| formula | symmetry | case | theory | remark | result |
|---|---|---|---|---|---|
| orthorhombic ScInS₃ | Cmc2₁ | gap: HSE06, wavelength: 589, thickness: 500 | r2SCAN with independent particles and HSE06's gap, where absorption reaches 1 per μm | by direct transitions alone, 0.26 eV above the indirect gap | absorption onset (α = 1 μm⁻¹) 3.05 eV |
| tetragonal CdGa₂SnAs₄ | I4̄2m | Os atom occupying a Ga lattice site | the study of a defect in HSE06 (with r2SCAN+rVV10's lattice and size correction) | - | E_C − E_D (HSE06) 0.02 eV; deepest defect transition level measured from the nearer of the VBM and CBM (HSE06) 0.02 eV |
| YGa7Al24N32 | Cm | - | r2SCANh | - | theoretical band-gap energy 4.85 eV |
| orthorhombic Sc₃SbTe₂ | Cmcm | - | r2SCAN+rVV10 | - | net magnetization 0.00 μB/atom |
| monoclinic Ga₂₄Ge₅SiO₄₈ | P2/m | - | r2SCANh | - | net magnetization 0.00 μB/atom |
| tetragonal CaMn₄Al₈ | I4/mmm | - | DFT (r2SCAN) | - | elongation of the Wulff polyhedron 1.04; Wulff shape flatness 1; percentage of total facet area from the dominant form in the equilibrium morphology 26 %; Wulff-shape surface energy Σγ_hkl A_hkl/ΣA_hkl 1.45 J/m²; formation energy at a particle size of 5 nm -0.113 eV atom⁻¹; Wulff shape sphericity Ψ 0.97 |
| monoclinic SrSI | C2/m | Se atom occupying an I lattice site | r2SCAN+rVV10, against HSE06's band edges | - | donor transition level below the conduction band minimum 2.77 eV; E_A − E_V 0.99 eV; deepest defect energy level (above the VBM or below the CBM, whichever is closer) 0.99 eV |
| tetragonal Ga₂SiTe | I4̄2d | - | derived from HSE06, and from the study of doping limits (r2SCAN, against HSE06's band edges) | - | energy span from the hole-doping limit to the electron-doping limit 0.89 eV |